First-principles data

| Crystal | Case | Functional | Remark | Result |
|---|---|---|---|---|
| corundum-type Ga$_2$O$_3$ | P$_{\mathrm{Ga}}$, neutral, 1e20 defects/cm³ | HSE06 (partly with r2SCAN force constants) + T-matrix and Boltzmann transport | the same calculation in r2SCAN missed its lab check | average inverse relaxation time for phonon-defect scattering at 1.5 THz (force-constant change ΔK only) 1.8 ns⁻¹; average inverse relaxation time for phonon-defect scattering at 2 THz (force-constant change ΔK only) 6.7 ns⁻¹; average inverse relaxation time for phonon-defect scattering at 3 THz (force-constant change ΔK only) 78 ns⁻¹; average inverse relaxation time for phonon-defect scattering at 4 THz (force-constant change ΔK only) 110 ns⁻¹; average inverse relaxation time for phonon-defect scattering at 6 THz (force-constant change ΔK only) 110 ns⁻¹; average inverse relaxation time for phonon-defect scattering at 8 THz (force-constant change ΔK only) 130 ns⁻¹ |
| water-solvated [Zn(SO$_4$)(H$_2$O)$_5$] complex | octahedral, singlet, ligand bound by 1 sulfuryl O; ligand, in any protonation state: sulfate | B3LYP-D4/C-PCM with no outer waters | - | O–H bond length for the most positively charged H 0.971 Å; zero-point energy 368.5 kJ/mol; Zn coordination number 6 |